* PdNiGe in P4/nmm, #129, palladium-site aluminum, 1 in 8: DFT (LDA) (remark: doubtful: it includes the strain energy of another functional's geometry) substitution energy 1.6 eV